When an O vacancy with added H near the interface of amorphous SiO2 on amorphous InGaZnO4 (model 2) (5.7 Å into the amorphous SiO2 from interface 2) is calculated with r²SCAN (remark: one site in one model; not checked against measurements), the Eb(H) referenced to H interstitial 5.0 Å inside a-SiO₂, bound > 0, EF = EC of a-InGaZnO₄ is 1.72 eV.